Computed values

We ran rev-vdW-DF2 on CH2 adsorbed on Mo(110) precovered with 1.7 C6H6 per nm² (1.75 nm² cell) and found that its net Bader charge of the adsorbate is -0.84 e, its adsorbate-induced work function change is -0.01 eV and its highest harmonic vibrational frequency of the adsorbate is 2931 cm⁻¹.
When HCHO adsorbed on N-terminated ε-TaN(10-11) is calculated with rev-vdW-DF2, the ΔZPE of adsorption is 0.08 eV, the net Bader charge of the adsorbate is -1.02 e, the adsorption-induced work function shift Δφ for a surface area of 1.12 nm² per adsorbate is -0.01 eV and the highest harmonic vibrational frequency of the adsorbate is 2999 cm⁻¹.
When the (Ta_Hf–H_i) defect complex in ZrHfO4 in Pc, monoclinic (spin-polarized, total moment 1 μB at charge state -1 and 0 μB at charge state -2, not the lowest-energy structure but a metastable one at charge state -2) is calculated with HISS (remark: a lower electronic state was found; such barriers missed their lab check, and real ones can be far lower), the classical electron-capture energy barrier from the crossing of the configuration-coordinate curves, initial charge -1 is 0.15 eV and the electron capture barrier from Marcus theory (initial charge state -1) is 0.13 eV.
When the etch step (*O)Si(CH3)3 + HF(g) + H2O(g) → *OH + H2O(g) + SiF(CH3)3(g) (HF breaking the last Si-O back bond, with H2O as the proton's relay) on hydroxylated (101) face of α-cristobalite (SiO2) bearing 4.9 Q³ silanols per nm² (cell area 1.63 nm²) is calculated with transition-state theory on HSE06-D3(BJ)//r²SCAN+rVV10 (remark: r2SCAN+rVV10 missed its lab check on barriers), the log10 of the elementary-step rate constant in s⁻¹ from the adsorbed state at T = 25 °C is -14.8, the log10 of the elementary-step rate constant in s⁻¹ from the adsorbed state at T = 250 °C is -3.4 and the log10 of the elementary-step rate constant in s⁻¹ from the adsorbed state at T = 600 °C is 2.7.
We ran ωB97X-D3(BJ) on the gas-phase ligand exchange Rh(acac)(cod) + SiH3N(CH3)2 → Rh(N(CH3)2)(cod) + SiH3OC(CH3)(CHC(CH3)(O)) (acac: acetylacetonate, cod: 1,5-cyclooctadiene) and found that its newly formed Rh–N bond distance in product 1 is 1.93 Å, its Mayer bond index for the Rh-N bond formed in the first product is 0.72 and its q_Rh (Hirshfeld, product 1) is 0.35 e.
We ran ωB97M-V/SMD//B3LYP-D4 on water attack on cluster-modeled ZrO2 (Zr(OH)3-OZr(OH)3) with Zr-O bond rupture in aqueous solution (microsolvated by 2 additional waters, hydrolysis in pure water) (remark: this method missed its lab check; the change with temperature is unreliable; rough, as its top isn't a saddle; the metal has fewer neighbors than in many solids, so may react far more easily than its film; the metal may hold too few waters; ωB97M-V's barriers on metals are below measured ones; forms with a further bridge, which can be much lower, were left out) and found that its overall free-energy barrier ΔG‡ (80 °C, largest climb from the reactants or any earlier minimum) is 51.5 kJ mol⁻¹, its log10 of the pseudo-first-order Eyring rate constant per bond in s⁻¹ at 80 °C in pure water is 5.2, its overall free-energy barrier ΔG‡ (160 °C, largest climb from the reactants or any earlier minimum) is 52.8 kJ mol⁻¹ and its log10 of the pseudo-first-order Eyring rate constant per bond in s⁻¹ at 160 °C in pure water is 6.6.
We ran r²SCAN on the Ni_Cd defect in zinc blende CdTe (net magnetization 2 μB (q = 0), 1 μB (q = -1)) and found that its total mass-weighted distortion ΔQ (0/-1) is 3.72 amu^½ Å and its maximum atomic displacement between charge states 0 and -1 is 0.12 Å.
When the (C_O–Zr_Hf) defect complex in monoclinic HfO2 (charge +1, spin 1/2, on the O site with 3 Hf at a mean 2.08 Å, about C1 symmetry, nucleus: Zr with 6 O at 2.08 to 2.22 Å and 1 C at 2.14 Å, part of the defect, 2.14 Å from the atom with the most spin) is calculated with DD-PBE0 on HSE06 geometries, the C_Q(⁹¹Zr) is 55.4 MHz and the integrated spin magnetization in the atom's Voronoi volume is 0.027 electrons.
When an O atom (bonded to 2 In and 2 Ga at 1.89 to 2.37 Å) in amorphous In-Ga oxide (In:Ga = 2:1) (defect-free, quenched sample 8) is calculated with LAK on r²SCAN geometries (remark: such values missed their lab check; a learned potential made the glass; the sign means little, as η is near 1), the ¹⁷O quadrupolar coupling constant C_Q is -2.50 MHz.
When N on O's site next to O on N's site in Si2N2O in Cmc21 (in its lowest form at each charge) is calculated with r²SCAN (remark: not checked against measurements), the trap level E_t − E_v (-2/0) is 4.37 eV, the pressure coefficient of the energy separation from the VBM up to the (0/-2) level is 12 meV/GPa and the ∂(E_CBM − ε(0/-2))/∂P is 54 meV/GPa.
When the Li_Ce defect in ceria (CeO2) in Fm-3m, cubic is calculated with r²SCAN, the Li–O nearest-neighbour bond length for charge +1 is 1.98 Å, the magnitude of the Li displacement from its lattice site for defect charge +1 is 0.73 Å, the Li–O nearest-neighbour bond length for charge 0 is 1.99 Å, the magnitude of the Li displacement from its lattice site for defect charge 0 is 0.56 Å, the Li–O nearest-neighbour bond length for charge -3 is 2.42 Å and the magnitude of the Li displacement from its lattice site for defect charge -3 is 0.04 Å.
We ran rev-vdW-DF2 on CCHCHCHCC* → CCHCHCHC* + C* on Rh(100) and found that its d_TS(C–C) of the breaking bond is 1.89 Å, its magnitude of the TS imaginary frequency with the slab atoms held fixed is 392 cm⁻¹, its net QTAIM charge on the adsorbate in the transition state is -0.99 e and its ΔE_ZPE‡ for the forward reaction is -0.06 eV.
We ran G₀W₀@r²SCAN + r²SCAN+rVV10 relaxation energies on Ta on Ge's site in Ge4Se3S in P-1 (an ordered alloy, on the 2i site with 1 S + 2 Se neighbours at a mean 2.53 Å) (remark: spin-orbit coupling matters here, and is left out; less sure for a partly filled d or f shell; a charge may not be stable; not converged with the cell's size; not checked against measurements) and found that its trap level E_t − E_v (+2/+3) is 0.22 eV.
We ran HSE06 ΔSCF on r²SCAN+rVV10 geometries on a C atom (in CH3; bonded to 3 H, and to Zn of the surface) of the adsorbed product of the step InMe3 → InMe2* + Me* on bare wurtzite ZnO(10-10) surface (adsorbed at an areal density of 0.75/nm²) (remark: its lab check passed, but had no case like this; the product may have lower forms) and found that its E_B(C 1s) (adsorbate-free surface E_vac = 0, calibrated to one experimental line) is 287.81 eV.
When the (Al_In–Al_In) defect complex in bixbyite In2O3 (charge +1, spin 1/2, on the In site with 6 O at a mean 2.18 Å and the In site with 6 O at a mean 2.19 Å, about C1 symmetry, nucleus: O with 1 Al at 2.13 Å, 3 In at 2.17 to 2.22 Å and 1 O at 2.34 Å, 2.34 Å from the atom with the most spin) is calculated with r²SCAN on HSE06 geometries (remark: in a test radical the isotropic part was over 25% off the all-electron value), the Fermi contact hyperfine coupling a_iso of ¹⁷O is -50.2 MHz and the axial component of the ¹⁷O hyperfine tensor, (A∥ − A_iso)/2 is -38.8 MHz.
We ran LAK on r²SCAN geometries on an O atom (bonded to 4 Zn at 1.91 to 2.07 Å) in amorphous In-Zn oxide (In:Zn = 1:2) (defect-free, quenched sample 6) (remark: such values missed their lab check; a learned potential made the glass) and found that its ¹⁷O quadrupolar coupling constant C_Q is 1.94 MHz.